Computed values

TaWMo$_{2}$S$_{8}$ (space group Pmm2, no. 25), I substitutional on S (next to 1 Mo and 2 W), 1 in 16; r²SCAN+rVV10; lattice constant a: 3.233 Å; lattice constant b: 12.33 Å; lattice constant c: 5.601 Å; mean distance from the doped site to its 3 nearest neighbours: 2.755 Å; change in volume per atom: 1.310 %
C54 TiSi$_{2}$, Sn substitutional on Si, under -3% of biaxial strain in the (010) plane, 25% Sn; DFT (PBE); lattice constant a: 4.663 Å; lattice constant b: 8.302 Å; lattice constant c: 9.113 Å; mean distance from the doped site to its 10 nearest neighbours: 2.745 Å; change in volume per atom: 9.596 %
calcite-type CoCO$_{3}$, Fe substitutional on Co, 1 in 8; DFT (PBE); lattice constant a: 4.692 Å; lattice constant c: 15.05 Å; mean distance from the doped site to its 6 nearest neighbours: 2.122 Å; change in volume per atom: 0.364 %
2H-SiC (space group P63mc), Ga substituting for Si, 5.56% Ga; DFT (PBEsol); lattice constant a: 3.090 Å; lattice constant c: 5.089 Å; change in volume per atom: 1.228 %
W3MoGe3Si5 (space group Cm), Zn substituting for Ge (next to 1 Ge, 4 Si and 5 W), 11.1% Zn; DFT (PBE); lattice constant a: 8.049 Å; lattice constant b: 4.616 Å; lattice constant c: 9.236 Å; mean distance from the doped site to its 10 nearest neighbours: 2.676 Å; change in volume per atom: -0.103 %
SrPd$_{2}$BiP (space group I4mm, no. 107); r2SCAN meta-GGA; lattice constant a: 4.466 Å; lattice constant c: 10.99 Å; density: 8.188 g/cm³; mean distance to the nearest neighbour: 2.674 Å; shortest distance between two atoms: 2.425 Å
ordered Ge$_{0.25}$Si$_{0.75}$O$_{2}$ (space group Cmmm, no. 65), Ga substitutional on Si (site 2 of 2), 1 in 6; DFT (PBE); lattice constant a: 6.088 Å; lattice constant b: 6.192 Å; lattice constant c: 5.549 Å; mean distance from the doped site to its 6 nearest neighbours: 1.940 Å; change in volume per atom: 3.868 %
In3Ga4AlAs8 (space group Pm); DFT (PBE); lattice constant a: 5.893 Å; lattice constant b: 4.177 Å; lattice constant c: 16.80 Å
Hf$_{3}$WO$_{8}$ (space group P-4m2, no. 115); DFT (PBEsol); lattice constant a: 3.555 Å; lattice constant c: 10.05 Å; density: 11.08 g/cm³; mean distance to the nearest neighbour: 2.073 Å; mean distance from Hf to its 8 nearest neighbours: 2.196 Å
Ta2NbAl9 (space group C2/m); DFT-LDA; lattice constant a: 9.292 Å; lattice constant b: 3.802 Å; lattice constant c: 11.39 Å
Pd4Se3S5 (space group R3), I substituting for S (site 3 of 3), 20% I; r2SCAN meta-GGA; lattice constant a: 8.602 Å; lattice constant c: 11.14 Å; mean distance from the doped site to its nearest neighbour: 2.659 Å; change in volume per atom: 7.529 %
TlNaF$_{2}$ (space group R-3m, no. 166), Zn substitutional on Na, 1 in 7; DFT (PBEsol); lattice constant a: 3.390 Å; lattice constant c: 19.20 Å; mean distance from the doped site to its 6 nearest neighbours: 2.058 Å; change in volume per atom: -1.935 %